First-principles data

## Zr3FeGa3Ge2 (P-62m)
r2SCAN results
plasma frequency: 2.43 eV
Fermi velocity vF (rms): 2.62 ×10⁵ m/s
ρλ: 23.8 ×10⁻¹⁶ Ω m²
lowest free-carrier plasma energy: 2.27 eV
max. plasma freq.: 2.50 eV
resistivity–mean free path product along the best axis: 22.8 ×10⁻¹⁶ Ω m²

## TlAg2SnCl8 (P-1)
r2SCAN+rVV10 results
plasma frequency: 1.67 eV
Fermi velocity vF (rms): 3.77 ×10⁵ m/s
ρλ: 67.9 ×10⁻¹⁶ Ω m²
lowest free-carrier plasma energy: 0.37 eV
max. plasma freq.: 2.79 eV
resistivity–mean free path product along the best axis: 24.1 ×10⁻¹⁶ Ω m²

## Rh₆NiMo₅ (Immm)
r2SCAN results
plasma frequency: 3.85 eV
Fermi velocity vF (rms): 3.49 ×10⁵ m/s
ρλ: 13.1 ×10⁻¹⁶ Ω m²
lowest free-carrier plasma energy: 3.07 eV
max. plasma freq.: 4.56 eV
resistivity–mean free path product along the best axis: 9.19 ×10⁻¹⁶ Ω m²

## NiFe₄Zr (F4̄3m)
r2SCAN results
plasma frequency: 3.07 eV
Fermi velocity vF (rms): 2.04 ×10⁵ m/s
ρλ: 15.0 ×10⁻¹⁶ Ω m²
spin polarization of the current: 42 %

## Ga₄Pd₄Mg₃ (Immm)
r2SCAN results
plasma frequency: 5.19 eV
Fermi velocity vF (rms): 7.60 ×10⁵ m/s
ρλ: 14.9 ×10⁻¹⁶ Ω m²
lowest free-carrier plasma energy: 4.78 eV
max. plasma freq.: 5.67 eV
resistivity–mean free path product along the best axis: 13.8 ×10⁻¹⁶ Ω m²

## Ir₃NiSr₂Sb₄ (P4̄m2)
r2SCAN results
plasma frequency: 3.83 eV
Fermi velocity vF (rms): 4.72 ×10⁵ m/s
ρλ: 17.0 ×10⁻¹⁶ Ω m²
lowest free-carrier plasma energy: 2.49 eV
max. plasma freq.: 4.34 eV
resistivity–mean free path product along the best axis: 12.8 ×10⁻¹⁶ Ω m²

## AuInSn (P-1)
r2SCAN results
plasma frequency: 5.88 eV
Fermi velocity vF (rms): 10.5 ×10⁵ m/s
ρλ: 15.8 ×10⁻¹⁶ Ω m²
lowest free-carrier plasma energy: 4.90 eV
max. plasma freq.: 6.52 eV
resistivity–mean free path product along the best axis: 13.0 ×10⁻¹⁶ Ω m²

## Mg₅Sc₄Sr (P4/mmm)
r2SCAN results
plasma frequency: 2.86 eV
Fermi velocity vF (rms): 3.04 ×10⁵ m/s
ρλ: 20.1 ×10⁻¹⁶ Ω m²
lowest free-carrier plasma energy: 2.10 eV
max. plasma freq.: 3.18 eV
resistivity–mean free path product along the best axis: 16.8 ×10⁻¹⁶ Ω m²

## SrMgGaGe2 (I-4m2)
r2SCAN results
plasma frequency: 4.54 eV
Fermi velocity vF (rms): 7.48 ×10⁵ m/s
ρλ: 19.2 ×10⁻¹⁶ Ω m²
lowest free-carrier plasma energy: 3.16 eV
max. plasma freq.: 6.47 eV
resistivity–mean free path product along the best axis: 9.89 ×10⁻¹⁶ Ω m²

## Sn₄Cu₉La (I4/mcm)
r2SCAN results
plasma frequency: 2.69 eV
Fermi velocity vF (rms): 4.50 ×10⁵ m/s
ρλ: 33.7 ×10⁻¹⁶ Ω m²
lowest free-carrier plasma energy: 2.58 eV
max. plasma freq.: 2.90 eV
resistivity–mean free path product along the best axis: 29.5 ×10⁻¹⁶ Ω m²

## Ag₄Mg₃ (R3̄)
r2SCAN results
plasma frequency: 7.64 eV
Fermi velocity vF (rms): 12.0 ×10⁵ m/s
ρλ: 10.5 ×10⁻¹⁶ Ω m²
lowest free-carrier plasma energy: 7.63 eV
max. plasma freq.: 7.67 eV
resistivity–mean free path product along the best axis: 10.5 ×10⁻¹⁶ Ω m²

## Ga₁₀CoLa₂ (I4/mmm)
r2SCAN results
plasma frequency: 3.46 eV
Fermi velocity vF (rms): 5.63 ×10⁵ m/s
ρλ: 25.3 ×10⁻¹⁶ Ω m²
lowest free-carrier plasma energy: 2.47 eV
max. plasma freq.: 3.86 eV
resistivity–mean free path product along the best axis: 21.0 ×10⁻¹⁶ Ω m²